Calculated properties

formula; space group; case; method; least vertical distance from the holes' band to the next, near its edge, in HSE06 [eV]
SnCdLa₂O₆; P2₁/c; carriers: holes; HSE; 0.00
orthorhombic SrSnO3; Pnma; carriers: holes; HSE; 0.00